DFT-HSE06 run on rutile magnesium fluoride (space group #136), Sc_Mg finished: shortest Sc–F bond length, q = +1 = 2.00 Å, distance of the Sc atom from the lattice site, charge +1 = 0.00 Å, shortest Sc–F bond length, q = 0 = 2.08 Å, distance of the Sc atom from the lattice site, charge 0 = 0.00 Å